First-principles data

When aqueous Ge-Sn scission with F⁻ as the etching species (GeH3-SnH3 cluster for GeSn) (extra explicit H2O: 3, etchant: 1 mol/L, pathway: direct, no adduct) is calculated with LC-ωPBE-D3(BJ)/SMD//B3LYP-D4 (remark: this method missed its lab check), the free energy of activation ΔG_act (25 °C, max. rise from reactants or any prior minimum) is 155.5 kJ/mol and the log10 of the pseudo-first-order Eyring rate constant per bond in s⁻¹ at 25 °C and 1 mol/L etchant is -14.5.
We ran ωB97M-V/SMD//B3LYP-D4 on the reaction of OH⁻ with GeH(GeH3)F-H (a germanium cluster model) in water that breaks the Ge–H bond (associative pathway, 3 additional explicit waters, etchant concentration 1 mol/L) (remark: this method missed its lab check; rough, as its top isn't a saddle; ωB97M-V's barriers for Ge and SiGe are far above those from measured etch rates) and found that its free energy of activation ΔG_act (25 °C, max. rise from reactants or any prior minimum) is 97.3 kJ/mol, its log10 of the pseudo-first-order Eyring rate constant per bond in s⁻¹ at 25 °C and 1 mol/L etchant is -4.3 and its log10 k_Eyring (second order, per bond, k in L mol⁻¹ s⁻¹, dilute limit, 25 °C) is -3.8.
We ran PBE0-D3(BJ)/SMD//B3LYP-D4 on the aqueous oxidation of the Si-Si bond of Si(OSiH3)(SiH3)(OH)-SiH3 (a cluster model of silicon with oxygen) by HO2⁻ (3 more waters included explicitly, 1 mol dm⁻³ etchant, oxidation proceeds stepwise) (remark: this method missed its lab check) and found that its free energy of activation ΔG_act (25 °C, max. rise from reactants or any prior minimum) is 37.7 kJ/mol and its log10 of the pseudo-first-order Eyring rate constant per bond in s⁻¹ at 25 °C and 1 mol/L etchant is 6.2.